Q: What does GGA-PBEsol give for the coincidence interface of Cu(111) with Al-terminated wurtzite AlN(0001) (13:9 coincidence cell, rotation angle 13.9°, AlN strained by -2.2% and -2.2%) (remark: not checked against measurements; an idealized interface)?
A: The work of separation for cohesive failure in the Cu, leaving its interfacial layer bonded to the other side is 2.93 J m⁻².

Q: What does r²SCAN+rVV10 give for the coincidence interface of Cu(111) with Mo(110) (CSL-type match of 10:8 surface cells, in-plane rotation 5.3°, Mo strain 0.3% and -1.7%) (remark: not checked against measurements; an idealized interface)?
A: The work of separation for cohesive failure in the Cu, leaving its interfacial layer bonded to the other side is 3.72 J m⁻².

Q: What does RPBE give for the coincidence interface of Cu(111) with β-Si3N4(0001) (matched at 9:1 surface cells, rotated by 0°, Si3N4 strained by -0.3% and -0.3%) (remark: not checked against measurements; an idealized interface)?
A: The work of separation for cohesive failure in the Cu, leaving its interfacial layer bonded to the other side is 1.88 J m⁻².

Q: What does RPBE+D4 give for the coherent interface of Cu(111) with two sheets of h-BN (1:1 coincidence cell, rotation angle 0°, BN strained by 0.7% and 0.7%) (remark: not checked against measurements; an idealized interface)?
A: The work of separation for cohesive failure in the Cu, leaving its interfacial layer bonded to the other side is 4.05 J m⁻².